Calculated properties

compound	system	functional	remark	net s spin on the atom (in its PAW sphere) [electrons]	net p spin on the atom (in its PAW sphere) [electrons]	net d spin on the atom (in its PAW sphere) [electrons]
non-crystalline InGaZnO4	In atom (neighbours O at 2.09, 2.10, 2.12, 2.13 and 2.22 Å; nearest metal Zn at 2.91 Å; 5.07 Å from the defect) at an O vacancy holding one H (charge 0; as H on metal; the missing O was bonded to 1 Ga and 2 Zn; nearest metals Ga at 1.9 Å, Zn at 1.9 Å, Zn at 2.2 Å, Zn at 3.4 Å and Ga at 3.8 Å)	r2SCAN	a learned potential made the glass; it may ionize in a larger cell; this form is never the stable one in HSE06	0.008	0.002	0.001